| crystal | symmetry | system | functional | result |
|---|---|---|---|---|
| C54 TiSi2 | - | antimony-on-titanium substitution (Sb_Ti), on 1 of 12 sublattice sites | r2SCAN+SOC | density of states within about 0.4 eV of the Fermi energy 0.369 states/eV per atom |
| HfZrNb2S8 | C2/m | neutral niobium on the sulfur site (Nb_S) (site 4 of 4), 24-atom host supercell | HSEsol | density of states within about 0.4 eV of the Fermi energy 0.281 states/eV per atom |
| TiIr2Co3Al2 | P-4m2 | neutral missing cobalt atom (v_Co) (14-fold site), 32-atom host supercell | DFT (PBEsol) | density of states within about 0.4 eV of the Fermi energy 0.735 states/eV per atom; spin polarization around the Fermi energy -41.95 %; total magnetic moment per cell 12.74 μ_B; max. atomic spin moment m_s 1.557 μ_B |
| Ca2Pd4SnSi3 | P-4m2 | Ge substituting for Si (5-fold site), 1 in 12 | HSE06 hybrid DFT | density of states within about 0.4 eV of the Fermi energy 0.377 states/eV per atom |